Calculated properties

P63mc phase of ZnO incorporating 2.6×10²¹ P atoms per cm³ in place of 6.25% of its Zn atoms, periodic array of neutral dopants, at the undoped r2SCAN lattice, a competing form, site symmetry 3m by r²SCAN (remark: not checked against measurements) → energy relative to the preferred form with site symmetry m 1.10 eV, mean P nearest-neighbour bond length 1.546 Å, min. NN distance of P 1.540 Å, largest distance from P to a nearest neighbor 1.566 Å, P displacement from the substitutional site 0.04 Å
orthorhombic Pmc2₁ MgZnO2 with W at 1.3×10²¹ cm⁻³ on 6.25% of Mg sites, ordered alloy, periodic array of neutral dopants, at the undoped r2SCAN lattice, lowest competing form, site symmetry m by r²SCAN (remark: not checked against measurements) → energy relative to the preferred form with site symmetry m 0.11 eV, mean W nearest-neighbour bond length 2.023 Å, min. NN distance of W 1.941 Å, largest distance from W to a nearest neighbor 2.268 Å, W displacement from the substitutional site 0.38 Å, total moment μ_tot per dopant 2.82 μB